First-principles data

r²SCAN predicts that Mo_i in monoclinic HfO2 (lowest-energy structure taken separately for each charge) (remark: the spin is unsure; not checked against measurements) has a relaxation volume of the defect with charge 0 of 17.2 Å³, a biaxial strain coefficient of the formation energy, (001) plane, tensile strain positive, charge state q = 0 of -83 meV/% and a strain derivative of the defect formation energy under uniaxial tension along [100], charge state 0 of -95 meV/%. r²SCAN gives Mg on Al's site next to a vacancy of N in wurtzite AlN (P63mc) (in its lowest form at each charge) (remark: not checked against measurements) a relaxation volume for q = +1, E_F at the VBM of 6.8 Å³, a relaxation volume in charge state +1 with the Fermi level at the conduction band minimum of 13.5 Å³, a formation energy shift per percent of tensile biaxial (001) strain, q = +1, at E_F = E_V of -61 meV/%, a strain sensitivity of the defect formation energy under [100] uniaxial tensile stress, signed minimum over orientations (q = +1, Fermi level at VBM) of -28 meV/% and a maximum strain derivative of the defect formation energy over orientations, uniaxial tension along [100], charge state +1, Fermi level at the VBM of -19 meV/%. HSE predicts that a nearest-neighbor B_Si–B_C pair in 4H-SiC (lowest-energy structure taken separately for each charge) (remark: not checked against measurements) has a relaxation volume of the defect with charge 0 of 0.0 Å³, a biaxial strain coefficient of the formation energy, (001) plane, tensile strain positive, charge state q = 0 of 13 meV/%, a strain derivative of the defect formation energy for uniaxial stress along [100] (tensile strain positive), charge state 0, minimum over defect orientations of -6 meV/% and a rate of change of the formation energy with uniaxial-stress tensile strain along [100], q = 0, highest value over orientations of 11 meV/%. r²SCAN gives N_i in Si-I (lowest-energy structure taken separately for each charge) a relaxation volume for q = +1, E_F at the VBM of 6.2 Å³, a relaxation volume in charge state +1 with the Fermi level at the conduction band minimum of 3.4 Å³, a minimum dE_f/dε over defect orientations for biaxial tensile strain in the (001) plane, q = +1, E_F at the VBM of -133 meV/%, an upper bound over defect orientations of the formation energy change per unit tensile biaxial strain in the (001) plane, charge +1, Fermi level at VBM of 122 meV/%, a strain sensitivity of the defect formation energy under [110] uniaxial tensile stress, signed minimum over orientations (q = +1, Fermi level at VBM) of -62 meV/% and a maximum strain derivative of the defect formation energy over orientations, uniaxial tension along [110], charge state +1, Fermi level at the VBM of 133 meV/%.